Computed values

[r2SCAN0] orthorhombic Cs1 H4 Mg1 Rb1 in Cmcm: computed smallest direct gap = 5.354 eV